DFT-r2SCAN run on Rb₂Ba₄Sn₇Sb₂O₂₄ (space group P1̄) finished: magnetic moment = 0.00 Bohr magnetons per atom
DFT-r2SCAN run on Nb₂CH (space group P3m1) finished: K_0 = 220 GPa